First-principles data

O vacancy in the interfacial region between Al2O3 and the Ga-terminated GaAs(001) substrate, 1.3 Å into the amorphous Al2O3 from interface 2, the lower cation-terminated (001) face of GaAs against Al2O3, at a site bonded to 2 Al + 1 Ga; HSE06 (remark: one site in one model; this method missed its lab check); +1/0 CTL relative to the GaAs VBM 0.73 eV; thermodynamic transition level (+1/0), energy below the conduction band edge of GaAs 0.52 eV; E_t − E_v (+1/0), a-Al2O3 3.49 eV; E_C − E_t (+1/0, a-Al2O3) 1.95 eV